Computed values

crystal  system  theory  remark  initial-state O 1s binding-energy shift (relative to its element's mean in the defect-free film) [eV]  initial-state O 1s binding-energy shift (relative to the same atom without the defect) [eV]
amorphous InGaZnO4  O atom (bonded to 1 In, 1 Ga and 2 Zn; to 1 Ga and 2 Zn without the defect; 3.81 Å from the defect) at interstitial H (charge -1; as a hydroxyl; nearest metals Zn at 2.2 Å, Ga at 2.4 Å, Ga at 2.6 Å, In at 2.7 Å and Ga at 3.1 Å)  DFT (r2SCAN)  not checked against measurements; a learned potential made the glass; the structure isn't a minimum in HSE06; metals trap two of the electrons, and in HSE06 such forms are almost never as stable as charge +1; includes a lasting rearrangement of the glass; without the cell's charged background, about 0.2 eV higher per unit of positive charge; with the core hole its sign may differ  0.14  0.72